Simulation summary

Formula  Symmetry  System  Method  Result
PbZn₂O₃ (lead zinc oxide)  Immm  at 10 GPa  r2SCAN  average volume per atom 11.8 Å3/atom
InAl₃N₃As  Cm  -  HSE06  theoretical VBM–CBM gap 0.00 eV